DFT results

ordered Sc3Hf0.5Zr0.5Cu2 (I4/mmm, tetragonal)
functional: GGA-PBEsol
formation energy: -0.17 eV per atom

lanthanum hafnate (C2/m, monoclinic)
functional: HSE06
theoretical direct gap E_g,dir: 5.825 eV